r²SCAN+rVV10 predicts that Sr$_{4}$SiAs$_{4}$ (space group P4$_{2}$/nmc) has an E(VB) − E(VB−1) of 0.00 eV.

r²SCAN+rVV10 predicts that C$_{8}$H$_{8}$N$_{6}$O$_{3}$ (space group P-1) has an E(VB) − E(VB−1) of 0.19 eV.

r²SCAN+rVV10 predicts that Sc$_{2}$Te$_{3}$ (space group Immm) has an E(VB) − E(VB−1) of 0.06 eV.

r²SCAN predicts that K$_{2}$Re$_{3}$Se$_{6}$ (space group C2/c) has an E(VB) − E(VB−1) of 0.00 eV.